compound	system	functional	energy relative to the unstrained cell [meV/atom]	mean in-plane stress, positive in tension [N/m]
Ga2SeS	sheet, +0.5% biaxial strain in its plane	RPBE	0.448	0.442